| compound | symmetry | system | functional | remark | result |
|---|---|---|---|---|---|
| RuAl | Pm-3m | Fe migration by the vacancy mechanism, on Al's site, paired with a vacancy of Al | PBEsol on r²SCAN geometries | not checked against measurements; activation energies built on it missed their lab check | migration barrier in all three dimensions 3.97 eV; highest transition-state energy among the impurity hops, referenced to the ground-state impurity–vacancy complex 3.97 eV |
| La adatom on Al2La(331) (C15 structure, La termination) | - | unreconstructed surface, lowest-energy termination | r²SCAN | this method missed its lab check on pure metals' adatoms; its lowest form is La on Al's site plus Al adatom; a lower path may exist; uses lower magnetic states in which it wasn't relaxed; this ideal face wouldn't be stable in equilibrium | migration barrier perpendicular to [-110] 1.66 eV; activation energy Q for diffusion transverse to [-110], formation plus migration, at exact stoichiometry and 300 °C 1.94 eV; E_saddle (⊥ [-110], relative to the unreconstructed defect) 1.65 eV |
| Al vacancy on Al-terminated L12 Al3Sc(110) | - | unreconstructed surface, lowest-energy termination | r²SCAN | this method missed its lab check on pure metals' adatoms | migration barrier along [001] 0.81 eV; sum of formation and migration energies for diffusion along [001], stoichiometric composition at 300 °C 1.22 eV; migration barrier perpendicular to [001] 1.27 eV; activation energy Q for diffusion transverse to [001], formation plus migration, at exact stoichiometry and 300 °C 1.68 eV |
| aluminium nitride | - | vacancy-assisted diffusion of substitutional C on N sites, path: the lowest for long-range travel within one plane, charge +2 | GGA-PBEsol | not checked against measurements | E_mig 3.13 eV |
| Ni adatom on the Al-terminated NiAl(210) surface (CsCl structure) | - | unreconstructed surface, lowest-energy termination | RPBE | the same calculation in r2SCAN missed its lab check on pure metals' adatoms | migration barrier along [001] 1.01 eV; sum of formation and migration energies for diffusion along [001], stoichiometric composition at 300 °C 1.30 eV; migration barrier perpendicular to [001] 1.26 eV; activation energy Q for diffusion transverse to [001], formation plus migration, at exact stoichiometry and 300 °C 1.55 eV |
| titanium disilicide | Fddd, no. 70 | Ru diffusing by the vacancy mechanism, on the Ti sublattice, in a pair with one Ti vacancy, cell setting with a < b < c | RPBE on r²SCAN geometries | not checked against measurements; an upper bound; activation energies built on it missed their lab check | migration energy along [011] 3.96 eV; upper bound on the barrier to 3D long-range migration, E_m 4.42 eV; highest transition-state energy among the impurity hops, referenced to the ground-state impurity–vacancy complex 3.82 eV |
| diffusion of the pair of substitutional Cr and a vacancy on Al sites in bulk corundum Al2O3 | - | charge -3 | r²SCAN | not checked against measurements; no finite-size charge correction | E_mig 3.00 eV |
| Ca atom adsorbed on Al-terminated Al4Ca(101) (I4/mmm phase) | - | unreconstructed surface, lowest-energy termination | r²SCAN | this method missed its lab check on pure metals' adatoms; a lower path may exist; this ideal face wouldn't be stable in equilibrium | migration barrier along [010] 1.46 eV |
| copper | Fm-3m, no. 225 | Cu diffusion via vacancies, matrix self-diffusion | optB86b-vdW on r²SCAN geometries | not checked against measurements | migration barrier in all three dimensions 0.73 eV |
| TiN | Fm-3m | Ta migration by the interstitial mechanism | RPBE on r²SCAN geometries | not checked against measurements; a lower path may be missing | migration barrier in all three dimensions 2.23 eV; transition-state solution energy of Ta, highest saddle, vs. elemental bulk Ta 11.97 eV |
| diamond cubic Si | Fd-3m | Ga migration by the interstitial mechanism, path: the lowest for long-range travel, charge +1 | GGA-PBEsol | - | E_mig 1.25 eV |
| diffusion of the Si vacancy in bulk tetragonal MoSi2 | - | - | rev-vdW-DF2 | the same calculation in r2SCAN missed its lab check | E_mig 0.51 eV |